Computed values

Rh (rhodium) (Fm-3m), isolated 1.76 nm thick (111) slab, thickness: 8 atomic layers, adsorbate: O (ordered, top side only), coverage: 8 atoms/nm² by RPBE on rescaled r2SCAN geometries (remark: functionals differ widely on its moments) -> DOS at EF per conductor atom 1.54 states/(eV atom)
NbAs (niobium arsenide) (I4_1md), freestanding nanowire (growth direction [100], diameter 0.44 nm), 3-atom NbAs2 repeat unit by DFT-r2SCAN (remark: magnetic here, unlike the bulk, perhaps spuriously) -> electronic density of states at the Fermi energy, N(EF) 0.632 states/(eV atom)
RhSi (rhodium silicide) (Pnma), freestanding nanowire (growth direction [010], diameter 0.75 nm), 10-atom Rh5Si5 repeat unit by DFT-r2SCAN (remark: magnetic here, unlike the bulk, perhaps spuriously; functionals differ widely on its moments; its moments gain little, and may vanish with more k-points) -> electronic density of states at the Fermi energy, N(EF) 0.434 states/(eV atom)
Al3V (vanadium trialuminide) (I4/mmm), vacancies created by randomly removing Al atoms, D022 structure, 6.2 per 100 lattice sites, or 8% of the Al sites, begun with parallel moments by LDA on PBEsol geometries (remark: a cell changed shape, which a film might not allow) -> electronic density of states at the Fermi energy, N(EF) 0.68 states/(eV atom)
amorphous Cu50Si50, melt-quenched by DFT-PBEsol (remark: a learned potential made the glass) -> Fermi-level density of states 0.28 states/(eV atom)
AlIr (Pm-3m), isolated 1.12 nm thick (111) slab, 13 atomic planes thick, aluminum outermost on each side by PBEsol on rescaled r2SCAN geometries -> electronic density of states at the Fermi energy, N(EF) 0.296 states/(eV atom)
amorphous Cu65O35, melt-quenched by LDA on PBEsol geometries (remark: a learned potential made the glass) -> Fermi-level density of states 0.57 states/(eV atom)
CoSi2 (cobalt disilicide) (Fm-3m), isolated 1.24 nm thick (100) slab, 9-atomic-layer slab, Si termination on both surfaces, ordered Cl overlayer adsorbed on the upper one at a coverage of 7.1 atoms/nm² by RPBE on rescaled r2SCAN geometries -> DOS at EF per conductor atom 0.423 states/(eV atom)